Simulation summary

At the r²SCAN ΔSCF on r²SCAN+rVV10 geometries level, a Zn atom (bonded to 3 Rh of the surface) of the adsorbed product of the step ZnEt* → Zn* + Et* (earlier: ZnEt2 dissociates at its bond to Et) on bare Rh(111) (coverage 1.01 per nm²) (remark: its lab check passed, but had no case like this; its calibration, in a metal, may not carry over; the product may have lower forms) shows a Zn 2p3/2 binding energy (referenced to the Fermi level, calibrated to one measured line) of 1020.99 eV.
According to HSE06 ΔSCF on r²SCAN+rVV10 geometries, a surface Zn atom (bonded to 3 O, and to O of the adsorbate; 1.2 Å below the adsorbate-free surface's top heavy atom) beside the adsorbed product of the step O-H* + AlMe2(OiPr) → O-AlMe(OiPr)* + CH4 on hydroxylated wurtzite ZnO(0001), with 5.6 bridging OH per nm² (coverage 0.92 per nm²) (remark: its lab check passed, but had no case like this; the slab has an unscreened polarization field; the slab's own field lowers the top's lines by roughly 0.2 eV against the substrate's; its calibration, in a metal, may not carry over; the product may have lower forms) has an EB(Zn 2p3/2) (adsorbate-free surface E_vac = 0, calibrated to one experimental line) of 1024.57 eV.
According to r²SCAN ΔSCF on r²SCAN+rVV10 geometries, a surface Zn atom (bonded to 4 O; 2.6 Å below the adsorbate-free surface's top heavy atom) beside reacted Zr(NEtMe)4 (turned into C12H33N4Zr (with H from the slab, on Ga and O)) on amorphous InGaZnO4 with 6.9 OH groups/nm² (adsorbate coverage of 0.43 per nm²) (remark: its lab check passed, but had no case like this; one small patch, and a learned potential made the glass; the surface is metastable, as it has a lower form; its calibration, in a metal, may not carry over; other products may be lower) has an EB(Zn 2p3/2) (adsorbate-free surface E_vac = 0, calibrated to one experimental line) of 1026.10 eV.
According to PBEsol ΔSCF on r²SCAN+rVV10 geometries, a Zn atom (in C2H5Zn; bonded to C, and to 3 Ni of the surface) of the adsorbed product of the step ZnEt2 → ZnEt* + Et* on Ni(111) (clean surface) (adsorbate coverage of 1.20 per nm²) (remark: its lab check passed, but had no case like this; its calibration, in a metal, may not carry over; the product may have lower forms) has a Zn 2p3/2 binding energy (referenced to the Fermi level, calibrated to one measured line) of 1020.94 eV.